DFT results

Formula  Space group  System  Theory  Remark  Result
ordered ZnSe0.125Te0.875  Pmm2, no. 25  -  TASK  -  computed band gap 2.33 eV
Fr2Se(110)  Fm-3m, no. 225  8.9 Å thick film  DFT-HSE06  -  surface energy 0.17 J/m²
Nb2Rh(101)  I4/mcm, no. 140  10.0 Å thick film  vdW-DF-C09  doubtful: it includes the strain energy of another functional's geometry  surface energy 2.89 J/m²
Cs2Pb2STe2(010)  C2/m, no. 12  13.1 Å thick film  GAM  -  ionization potential 3.13 eV
palmierite-type Ba3Nb2O8  R-3m, no. 166  S(O) (5-fold site), 3.12% S substitution  DFT-HSE06  -  computed widest gap near the Fermi level 5.320 eV; computed gap between filled and empty levels 5.320 eV
ScZr2In3  Cmmm, no. 65  Ta(Sc), substituted fraction x = 1/6  DFT-PBEsol  -  density of states within about 0.4 eV of the Fermi level 0.747 states/eV per atom
Y3PdAl3Si2(10-10)  P-62m, no. 189  11.8 Å thick film  HSEsol  -  density of states within about 0.2 eV of the Fermi level 0.191 states/eV per atom
Na5HCl4(11-20)  R-3m, no. 166  5.8 Å thick film  DFT-PBEsol  -  computed band gap 2.93 eV
CuGeAsSe  R3m, no. 160  Cu(As)⁰, 28 atoms per supercell  DFT-r2SCAN  -  density of states within about 0.4 eV of the Fermi level 0.237 states/eV per atom
CsFeF4  Pbcm  -  HSEsol  not the ground state; doubtful  computed widest gap near the Fermi level 3.642 eV; computed gap between filled and empty levels 3.642 eV; largest spin moment on one atom 4.225 μB
Cs4BiSbO5  Cm, no. 8  -  DFT-r2SCAN  -  volume 27.9 Å³ per atom
Sb2SeTe2  -  Te(Se)⁰ in a sheet, 20 atoms per supercell  DFT (LDA)  doubtful  ionization potential 5.37 eV
Ca2Rh2Fe2AsP3  C2, no. 5  -  DFT-PBEsol  -  density 6.151 g/cm³; mean distance to the nearest neighbour 2.435 Å; lattice constant a 5.550 Å; lattice constant b 9.897 Å; lattice constant c 5.558 Å; β of the conventional cell 90.18 °
La8Co3Pd  R-3m  -  WC  doubtful: it includes the strain energy of another functional's geometry  formation energy -0.08 eV per atom
pyrochlore La2Ir2O7  -  Cl(O) (next to 4 La), substituted fraction x = 1/28  r2SCAN+SOC  -  density of states within about 0.4 eV of the Fermi level 0.365 states/eV per atom
In3Ga2P4As  I-4m2, no. 119  Si(As), substituted fraction x = 1/5  DFT-PBEsol  doubtful  net spin moment of the cell 0.500 μB; largest spin moment on one atom 0.078 μB
Hf7ZrN8  P-1  -  DFT-r2SCAN  -  density of states within about 0.4 eV of the Fermi level 0.306 states/eV per atom
Y2VAsO8  I-4m2  neutral O interstitial, 36-atom cell, from the pure elements  DFT-r2SCAN  -  formation energy 1.36 eV
WAl5  C2/c, no. 15  Ta(W), substituted fraction x = 1/6  DFT-PBEsol  -  substitution energy -0.40 eV
stannite Cu2ZnSiTe4  -  Ta(Cu), substituted fraction x = 1/10  WC  doubtful: the moment doesn't fit the electron count, so bands are partly filled on this k-mesh  net spin moment of the cell 0.957 μB; largest spin moment on one atom 0.449 μB
Ti2TaNbSe8  Cm, no. 8  -  PET-OMAD-S (machine-learned potential)  -  formation energy -0.77 eV per atom
Fe2Co(10-10)  P-3m1, no. 164  10.3 Å thick film  DFT-r2SCAN  -  mean distance to the nearest neighbour 2.402 Å; distance between the film's outermost nuclei 9.191 Å; shortest distance between two atoms 2.306 Å
W2Co  I4/mcm, no. 140  -  r2SCAN-L  -  density of states within about 0.2 eV of the Fermi level 0.854 states/eV per atom
WPtNi(110)  I4mm, no. 107  7.7 Å thick film  DFT-r2SCAN  -  mean distance to the nearest neighbour 2.533 Å; distance between the film's outermost nuclei 5.790 Å; shortest distance between two atoms 2.471 Å
ordered Hf0.5Zr1.5N  Cmmm, no. 65  Nb(Hf), substituted fraction x = 1/4  GAM  -  density of states within about 0.4 eV of the Fermi level 0.455 states/eV per atom
CaLa2ZrO6(11-20)  R-3, no. 148  8.9 Å thick film  DFT-r2SCAN  -  ionization potential 5.51 eV
Sc3InTi2Zn2N2  Fmmm, no. 69  -  DFT-PBEsol  -  density of states within about 0.4 eV of the Fermi level 0.638 states/eV per atom
SnNi2Se3(0001)  P-3m1, no. 164  10.1 Å thick film  WC  -  density of states within about 0.2 eV of the Fermi level 0.655 states/eV per atom
Ti4SnC2Se(11-20)  P-6m2, no. 187  4.8 Å thick film  DFT-HSE06  -  computed band gap 0.00 eV
α-SrSiO3  C2/c  In substituting for Sr (site 2 of 2), 1 in 6  r2SCAN+D3(BJ)-ATM  doubtful: it includes the strain energy of another functional's geometry  substitution energy 5.88 eV
ordered AlP0.2Sb0.8(100)  I-4, no. 82  14.2 Å thick film  DFT (LDA)  -  computed band gap 0.31 eV
ordered AgCl0.5Br0.5(110)  I-42d, no. 122  8.5 Å thick film  MS2  -  ionization potential 6.55 eV